DFT results

compound, space group, system, theory, result, measured
YScGaN3, P3m1, -1.5% biaxial strain in the (0001) plane, GGA-PBEsol, mean atomic volume 11.3 Å³ per atom, -
BAlN2, R3m, -, GGA-PBEsol, ΘD (elastic) 1070 K, -
ZnO, -, +2.4% biaxial strain in the (0001) plane, HSE06+D3(BJ), calculated energy band gap 2.51 eV, unstrained ZnO (P63mc): band gap = 3.4 eV (0 K)
NbMo2CN2, P3m1, -, GGA-PBEsol, C33 766.1 GPa; C44 194.1 GPa; direction-averaged Drude plasma frequency 3.988 eV; ωp (basal plane) 4.316 eV; c-axis unscreened plasma energy 3.235 eV; ⟨ρλ⟩ (orientational average) 13.41 10⁻¹⁶ Ω m², -